DFT results

C2/c SrGeO$_{3}$(10-1) grown on F-43m BeS(100); r2SCAN+rVV10 with HSE06 band edges; valence offset (film less substrate): -1.31 eV; conduction offset (film less substrate): -0.119 eV
P-3m1 CaMg$_{2}$N$_{2}$(0001) grown on 4H SiC(0001)A; r2SCAN+rVV10 with HSE06 band edges; valence offset (film less substrate): -0.782 eV; conduction offset (film less substrate): -0.617 eV
P-3m1 MgCl$_{2}$(0001) grown on F-43m AlAs(110); r2SCAN+rVV10 with HSE06 band edges; valence offset (film less substrate): -3.24 eV; conduction offset (film less substrate): 1.78 eV
R3m BaTiO$_{3}$(11-20) grown on P2$_{1}$3 ZrOS(110); r2SCAN+rVV10 with HSE06 band edges; valence offset (film less substrate): -2.05 eV; conduction offset (film less substrate): -1.86 eV
Fd-3m Gd$_{2}$Ti$_{2}$O$_{7}$(110) grown on I-42d SiO$_{2}$(100); r2SCAN+rVV10 with HSE06 band edges (remark: 4f levels left out); valence offset (film less substrate): 0.858 eV; conduction offset (film less substrate): -2.48 eV
F-43m ZnSe(110) grown on Fm-3m CaO(100); r2SCAN+rVV10 with HSE06 band edges; valence offset (film less substrate): 0.555 eV; conduction offset (film less substrate): -2.42 eV
R3m KNO$_{3}$(11-20) grown on R-3m MgAl$_{2}$Se$_{4}$(0001); r2SCAN+rVV10 with HSE06 band edges; valence offset (film less substrate): -2.28 eV; conduction offset (film less substrate): 0.819 eV
Fm-3m NaI(100) grown on Pn-3m SiC$_{2}$N$_{4}$(100), fit 2; r2SCAN+rVV10 with HSE06 band edges; valence offset (film less substrate): 0.282 eV; conduction offset (film less substrate): -0.813 eV
P4/nmm BiOBr(001) grown on P-43m Cu$_{3}$NbSe$_{4}$(100); r2SCAN+rVV10 with HSE06 band edges; valence offset (film less substrate): -2.43 eV; conduction offset (film less substrate): -1.79 eV
Fm-3m CaS(100) grown on P-3m1 La$_{2}$O$_{2}$S(01-11); r2SCAN+rVV10 with HSE06 band edges; valence offset (film less substrate): 0.389 eV; conduction offset (film less substrate): -0.299 eV
Fm-3m LiBr(100) on Fm-3m LaN(100), fit 2; r2SCAN+rVV10 with HSE06 band edges; valence offset (film less substrate): -3.19 eV; conduction offset (film less substrate): 2.30 eV
Pm-3m KMgF3(100) on P4/nmm BaHfN2(001); r2SCAN+rVV10 with HSE06 band edges; valence offset (film less substrate): -5.46 eV; conduction offset (film less substrate): 2.20 eV